Computed values

[DFT-r2SCAN] an O vacancy with added 2 F near the interface of amorphous Al2O3 on amorphous In3GaZn2O8, 0.4 Å into the amorphous Al2O3 from interface 2 (remark: one site in one model; a nearby site is lower; a lower state of another sort isn't counted; includes a wider rearrangement of the stack; a lower structure may be missing; not checked against measurements): binding energy relative to 2 separated F interstitials 4.8 Å deep in amorphous Al2O3 (positive for binding), with the Fermi level at the a-In3GaZn2O8 VBM = 2.45 eV, BE (positive if bound) vs. 2 separate interstitial F 4.8 Å into a-Al2O3, E_F at the a-In3GaZn2O8 gap centre = 2.45 eV, binding energy (positive if bound) relative to 2 separate atoms of interstitial F 4.8 Å into the amorphous Al2O3, Fermi level at the CBM of amorphous In3GaZn2O8 = 2.45 eV